First-principles data

We ran mBJ on NaBa2O6At (space group Fm-3m, #225) and found that its electron effective mass m* is 0.71 mₑ. When GaAl2Se3 (space group C2/m, #12) is calculated with r²SCAN+D3(BJ) (remark: doubtful), the electron effective mass m* is 0.56 mₑ. We ran vdW-DF on hexagonal strontium nickelate (space group P63/mmc, #194) (under 3 GPa pressure) and found that its electron effective mass m* is 1.40 mₑ. When InGaAlTe3 (space group Cm) (+0.8% biaxial strain in the (001) plane) is calculated with rev-vdW-DF2, the electron effective mass m* is 0.22 mₑ. When silver niobate (AgNbO3) (space group R-3, #148) is calculated with r2SCAN, the electron effective mass m* is 1.81 mₑ. We ran BEEF-vdW on C6H2Al2Cl2O4 (space group P-1, #2) and found that its electron effective mass m* is 2.03 mₑ. When C14H4S12 (space group P-1, #2) (uniaxial [010] strain of +1%) is calculated with rVV10, the electron effective mass m* is 2.49 mₑ. When As3InS6 (space group Cmc21) is calculated with PBEsol, the electron effective mass m* is 0.23 mₑ. When C6H6IP (space group P21/m) (-2.4% uniaxial strain along [010], other dimensions held) is calculated with optB88-vdW, the electron effective mass m* is 1.16 mₑ. When C4H5N2O3P (space group P21/c, #14) (under 1 GPa pressure) is calculated with HSE06+D3(BJ), the electron effective mass m* is 2.35 mₑ. We ran PBEsol on ordered ZnS0.4Se0.2Te0.4 (space group Cm, #8) and found that its electron effective mass m* is 0.11 mₑ. When Ga4In3N7 (space group R3m) is calculated with r2SCAN, the electron effective mass m* is 0.24 mₑ. When CsHgN3O6 (space group R3, #146) (under biaxial strain of -1.5% in the (0001) plane) is calculated with WC, the electron effective mass m* is 0.43 mₑ. When Ga3Se2S (space group P3m1, #156) ((0001) in-plane biaxial strain of +1.5%, no out-of-plane cell relaxation) is calculated with PBEsol+D3(BJ), the electron effective mass m* is 0.12 mₑ. We ran AM05 on Na5PO4Te (space group P4/nmm, #129) and found that its electron effective mass m* is 0.37 mₑ. We ran vdW-DF-cx on tin(II) oxalate (SnC2O4) (space group C2/c, #15) ((001) in-plane biaxial strain of -1.5%, no out-of-plane cell relaxation) (remark: doubtful) and found that its electron effective mass m* is 3.94 mₑ.